First-principles data

single Cu adatom on the Cu_0.75Pd_0.25 surface alloy on Cu(111) (alloyed in the top layer only) | transition-state theory on r2SCAN+rVV10 (remark: not checked against measurements; the added element's arrangement is assumed) | hopping rate per path in the easiest direction at 25 °C 1.4e+09 s⁻¹ | hopping rate per path in the easiest direction at 100 °C 6e+09 s⁻¹ | hopping rate per path in the easiest direction at 250 °C 3.1e+10 s⁻¹ | hopping rate per path in the easiest direction at 400 °C 7.8e+10 s⁻¹